Computed values

RuMo5Al2 intermetallic (space group P-4m2) by rev-vdW-DF2 (remark: doubtful: it includes the strain energy of another functional's geometry) → E_form -0.19 eV per atom
SnHfO3 (space group P21/m) by GGA-PBEsol → polycrystalline shear wave velocity 2.610 km/s, elastic-constant Debye temperature T_D 355.8 K